Simulation summary

Calculations on magnesium cobalt phosphide (MgCo$_{3}$P$_{2}$) (space group C2/m) with DFT (r2SCAN) yield a mean Bader basin volume (Mg) of 5.4 Å³, a mean Bader basin volume (Co) of 11.5 Å³ and a mean Bader basin volume (P) of 16.0 Å³.